First-principles data

| Crystal | Theory | Remark | Result |
|---|---|---|---|
| ScSn₂/GaAs(100) interface | r2SCAN with HSE06 band edges | this method failed its lab check | Schottky barrier Φn 0.20 eV; Schottky barrier Φp 1.02 eV |
| TiAl(001) on top of rhombohedral GeTe(112̄0) | r2SCAN+rVV10 with HSE06 band edges | this method failed a lab check: a barrier's change between two metals on one substrate | Schottky barrier Φn 0.52 eV |
| Pt₃Zn/GaSb(100) interface | r²SCAN | - | areal energy density of the interface -0.05 J/m² |
| a-SiO₂/largely crystalline HfO₂ with a mixed MoO_x–LaO_x layer (75% Mo, 25% La) | r²SCAN | a learned potential made the glass | threshold voltage shift ΔVth -0.326 V; added stack thickness Δt 4.061 Å; E_form per cation w.r.t. crystalline oxide -0.384 eV |